compound; case; functional; remark; result
amorphous SiO2 with 4.1 OH/nm²; "reaction [CHO2]* + MoO2Cl2 → Cl* + [CHO2]MoO2Cl at a full inhibitor layer of HCOOH (bound by HCOOH + OH* → CHO2* + H2O; 4.1 per nm²), supercell area 1.45 nm², p_gas = 10 Pa"; transition-state theory on optB88-vdW//r²SCAN+rVV10; "not checked against measurements; one patch of a glass that a learned potential made; the slab has a lower form; with estimated vibrations"; 400 °C desorption rate constant of the gaseous product, as log10(k/s⁻¹) 13.1
amorphous TiO2 with 4.1 OH/nm²; "reaction [C6H6N]* + MoCl5 → Cl* + [C6H6N]MoCl4 at a full inhibitor layer of aniline (bound by aniline + OH* → C6H6N* + H2O; 2.7 per nm²), supercell area 1.46 nm², p_gas = 10 Pa"; transition-state theory on HSE06-D3(BJ)//r²SCAN+rVV10; "not checked against measurements; in the adsorbed product the ligand only bridges to the surface; one patch of a glass that a learned potential made; with estimated vibrations"; 400 °C desorption rate constant of the gaseous product, as log10(k/s⁻¹) 12.4
amorphous Si3N4 film surface with NH2 and NH site densities of 4.3 and 4.3 nm⁻², respectively; "reaction N-H* + MoOF4 → N-MoOF3* + HF at a full inhibitor layer of acetic acid (bound by AcOH + NH2* → C2H3O2* + NH3; 4.3 per nm²), less one molecule per cell,, supercell area 1.16 nm², p_gas = 10 Pa"; transition-state theory on r²SCAN+rVV10; "not checked against measurements; its edge-sharing tetrahedra may be unusually reactive; one patch of a glass that a learned potential made; the slab has a lower form; with estimated vibrations"; "400 °C desorption rate constant of the gaseous product, as log10(k/s⁻¹) 10.3; decadic logarithm of the reaction probability per incident molecule at 400 °C -2.8"
amorphous Al2O3 with 7.2 OH/nm²; reaction O-H* + AlMe2(OiPr) → O-AlMe2* + iPrOH (AlMe2(OiPr) = isopropoxodimethylaluminium), supercell area 1.11 nm², p_gas = 10 Pa; transition-state theory on optB88-vdW//r²SCAN+rVV10; "not checked against measurements; includes a surface proton's move; one patch of a glass that a learned potential made; the slab has a lower form; with estimated vibrations"; 250 °C desorption rate constant of the gaseous product, as log10(k/s⁻¹) 12.3
amorphous HfO2 with 6.7 OH per nm²; "reaction [C4H9S]* + MoCl5 → Cl* + [C4H9S]MoCl4 at a full inhibitor layer of butanethiol (bound by BuSH + OH* → C4H9S* + H2O; 3.3 per nm²), 1.19 nm² cell, gas at 10 Pa"; transition-state theory on optB88-vdW//r²SCAN+rVV10; "not checked against measurements; in the adsorbed product the ligand only bridges to the surface; one patch of a glass that a learned potential made; the separated products may be too high; with estimated vibrations"; 400 °C desorption rate constant of the gaseous product, as log10(k/s⁻¹) 12.2